Q: What does r2SCAN give for Mo<sub>6</sub>VTa<sub>2</sub> in C2/m?
A: The colour CIELAB (L*) is 81, the colour CIELAB (a*) is 1, the colour CIELAB (b*) is 1 and the colour CIELAB (C*) is 1.

Q: What does r2SCAN give for Ga<sub>4</sub>Pd<sub>2</sub>Sr<sub>3</sub> in C2/m?
A: The colour CIELAB (L*) is 83, the colour CIELAB (a*) is -1, the colour CIELAB (b*) is 9 and the colour CIELAB (C*) is 10.

Q: What does r2SCAN give for Ga<sub>9</sub>Mn<sub>2</sub>Ca in P6/mmm?
A: The colour CIELAB (L*) is 81, the colour CIELAB (a*) is 2, the colour CIELAB (b*) is -3 and the colour CIELAB (C*) is 4.

Q: What does r2SCAN give for Tl<sub>2</sub>Pd in I4/mcm?
A: The colour CIELAB (L*) is 86, the colour CIELAB (a*) is 2, the colour CIELAB (b*) is 8 and the colour CIELAB (C*) is 9.

Task: estimate the r2SCAN result for LaMg3Al2 in Immm.
Answer: colour CIELAB (L*) 86, colour CIELAB (a*) -3, colour CIELAB (b*) 2 and colour CIELAB (C*) 3

Task: estimate the r2SCAN result for Ga<sub>2</sub>Ni<sub>4</sub>Y<sub>2</sub>Ca in C2/m.
Answer: colour CIELAB (L*) 77, colour CIELAB (a*) 3, colour CIELAB (b*) -1 and colour CIELAB (C*) 3

Task: estimate the r2SCAN result for Ni<sub>6</sub>Er<sub>3</sub>Si<sub>2</sub> in Im-3m.
Answer: colour CIELAB (L*) 85, colour CIELAB (a*) -5, colour CIELAB (b*) 13 and colour CIELAB (C*) 14

Task: estimate the r2SCAN result for Rh<sub>7</sub>Y<sub>3</sub>P<sub>4</sub> in C2/m.
Answer: colour CIELAB (L*) 77, colour CIELAB (a*) -1, colour CIELAB (b*) 5 and colour CIELAB (C*) 5

Q: What does r2SCAN+rVV10 give for Ba3Tl4Sb4 in Immm?
A: The colour CIELAB (L*) is 76, the colour CIELAB (a*) is 2, the colour CIELAB (b*) is 0.00 and the colour CIELAB (C*) is 2.

Task: estimate the r2SCAN result for Sc2Au2Zn15 in R-3m.
Answer: colour CIELAB (L*) 79, colour CIELAB (a*) 1, colour CIELAB (b*) -3 and colour CIELAB (C*) 3

Task: estimate the r2SCAN result for SnAl<sub>2</sub>Pt<sub>2</sub>RhY<sub>3</sub> in Amm2.
Answer: colour CIELAB (L*) 74, colour CIELAB (a*) 1, colour CIELAB (b*) 2 and colour CIELAB (C*) 2

Q: What does r2SCAN give for Ga<sub>4</sub>PdSc in Cmcm?
A: The colour CIELAB (L*) is 84, the colour CIELAB (a*) is -1, the colour CIELAB (b*) is 1 and the colour CIELAB (C*) is 1.